Calculated properties

Crystal & System & Theory & Share of the mode's kinetic energy (on the other of the defect's two N) & Share of the mode's kinetic energy (on an N 1.40 Å from the defect's N) & Share of the mode's kinetic energy (on one of the defect's two N) & Angle of the motion from the c axis (for the other of the defect's two N) [degrees] \\
\hline
GaN & interstitial N paired with interstitial N, charge +1, C1 symmetry, local vibrational mode: the 2nd highest of 7, shared by the defect's N and N & r2SCAN & 0.66 & 0.18 & 0.14 & 49 \\